We ran DFT (r2SCAN) on Au4BiIn2 (C2/c) and found that its absolute value of the nuclear quadrupole coupling constant of bismuth is 185 MHz and its highest nuclear quadrupole resonance frequency of bismuth is 28.9 MHz.

We ran DFT (r2SCAN) on Al3CoGd3Ge2 (P-62m) and found that its absolute value of the nuclear quadrupole coupling constant of cobalt is 45.1 MHz, its highest nuclear quadrupole resonance frequency of cobalt is 9.66 MHz, its EFG tensor eigenvalue V_zz for Al is -2.47 ×10²¹ V/m², its EFG asymmetry (Al) is 0.08, its absolute value of the nuclear quadrupole coupling constant of aluminum is 8.76 MHz and its highest nuclear quadrupole resonance frequency of aluminum is 2.63 MHz.

When B4Co4MgSc (P4/mmm) is calculated with DFT (r2SCAN), the absolute value of the nuclear quadrupole coupling constant of magnesium is 9.23 MHz, the highest nuclear quadrupole resonance frequency of magnesium is 2.77 MHz, the EFG tensor eigenvalue V_zz for Co is 3.10 ×10²¹ V/m², the EFG asymmetry (Co) is 0.08, the absolute value of the nuclear quadrupole coupling constant of cobalt is 31.4 MHz and the highest nuclear quadrupole resonance frequency of cobalt is 6.73 MHz.

When LiO5PZr (C2/c) is calculated with DFT (r2SCAN), the absolute value of the nuclear quadrupole coupling constant of zirconium is 72.4 MHz, the highest nuclear quadrupole resonance frequency of zirconium is 21.4 MHz, the EFG tensor eigenvalue V_zz for P is 0.69 ×10²¹ V/m² and the EFG asymmetry (P) is 0.54.

We ran DFT (r2SCAN) on Ac2N2S2Zr (I4/mmm) and found that its absolute value of the nuclear quadrupole coupling constant of sulfur is 1.10 MHz and its highest nuclear quadrupole resonance frequency of sulfur is 0.551 MHz.

We ran DFT (r2SCAN) on IrTa2V (P42/mmc) and found that its absolute value of the nuclear quadrupole coupling constant of vanadium is 1.59 MHz and its highest nuclear quadrupole resonance frequency of vanadium is 0.340 MHz.

When IIn2LiS3 (Cm) is calculated with r²SCAN+rVV10, the absolute value of the nuclear quadrupole coupling constant of iodine is 936 MHz and the highest nuclear quadrupole resonance frequency of iodine is 273 MHz.

When KMo3S3 (P63/m) is calculated with r²SCAN+rVV10, the absolute value of the nuclear quadrupole coupling constant of molybdenum is 3.60 MHz, the highest nuclear quadrupole resonance frequency of molybdenum is 0.975 MHz, the EFG tensor eigenvalue V_zz for S is -2.79 ×10²¹ V/m², the EFG asymmetry (S) is 0.09, the absolute value of the nuclear quadrupole coupling constant of sulfur is 4.69 MHz and the highest nuclear quadrupole resonance frequency of sulfur is 2.35 MHz.

When InN2Ti3 (P63/mmc) is calculated with DFT (r2SCAN), the absolute value of the nuclear quadrupole coupling constant of nitrogen is 0.062 MHz and the highest nuclear quadrupole resonance frequency of nitrogen is 0.046 MHz.

We ran DFT (r2SCAN) on CrNbP (Pnma) and found that its absolute value of the nuclear quadrupole coupling constant of chromium is 6.16 MHz, its highest nuclear quadrupole resonance frequency of chromium is 3.09 MHz, its EFG tensor eigenvalue V_zz for P is 1.67 ×10²¹ V/m² and its EFG asymmetry (P) is 0.48.

We ran r²SCAN+U on Cs2F12Mg3Np (R-3m) and found that its absolute value of the nuclear quadrupole coupling constant of magnesium is 11.3 MHz and its highest nuclear quadrupole resonance frequency of magnesium is 3.38 MHz.

When C16H13IN2O (P-1) is calculated with r²SCAN+rVV10, the absolute value of the nuclear quadrupole coupling constant of iodine is 1772 MHz and the highest nuclear quadrupole resonance frequency of iodine is 531 MHz.

When Ce2Cl2Ge (P-3m1) is calculated with r²SCAN+rVV10, the absolute value of the nuclear quadrupole coupling constant of chlorine is 2.80 MHz and the highest nuclear quadrupole resonance frequency of chlorine is 1.40 MHz.

We ran DFT (r2SCAN) on BaCa2PdY (P4/mmm) and found that its absolute value of the nuclear quadrupole coupling constant of calcium is 5.17 MHz, its highest nuclear quadrupole resonance frequency of calcium is 1.11 MHz, its EFG tensor eigenvalue V_zz for Y is -8.72 ×10²¹ V/m², its EFG asymmetry (Y) is 0.00, its EFG tensor eigenvalue V_zz for Pd is 15.2 ×10²¹ V/m² and its EFG asymmetry (Pd) is 0.00.

We ran DFT (r2SCAN) on CInTaTi (P-3m1) and found that its absolute value of the nuclear quadrupole coupling constant of tantalum is 720 MHz, its highest nuclear quadrupole resonance frequency of tantalum is 154 MHz, its EFG tensor eigenvalue V_zz for In is -21.6 ×10²¹ V/m², its EFG asymmetry (In) is 0.00, its absolute value of the nuclear quadrupole coupling constant of indium is 402 MHz and its highest nuclear quadrupole resonance frequency of indium is 67.1 MHz.

We ran r²SCAN+rVV10 on Br2I4PaRb2 (C2/m) and found that its absolute value of the nuclear quadrupole coupling constant of iodine is 112 MHz, its highest nuclear quadrupole resonance frequency of iodine is 30.2 MHz, its EFG tensor eigenvalue V_zz for Br is 3.55 ×10²¹ V/m², its EFG asymmetry (Br) is 0.50, its absolute value of the nuclear quadrupole coupling constant of bromine is 26.5 MHz and its highest nuclear quadrupole resonance frequency of bromine is 13.8 MHz.